crystal, symmetry, case, functional, remark, result
CaCoF5, "C2/c, monoclinic", -, r2SCAN, not the ground state, maximum local spin moment 3.179 μB
BaPd3Ge, Imma, "As substituting for Ge, 1 in 6", TM, doubtful: it includes the strain energy of another functional's geometry, ΔE_sub -0.26 eV
(10-10)-oriented In3P2As surface, "P63mc, hexagonal", 10.9 Å film, HSEsol, -, ionisation energy 5.40 eV
MgGa2SnAs4, I-42m, "Al substituting for Ga, 1 in 8", r2SCAN, -, unit-cell edge length a 5.849 Å; c-axis length 11.74 Å; average distance from the dopant site to its 4 nearest neighbors 2.476 Å; ΔV/V (per-atom volumes) -0.034 %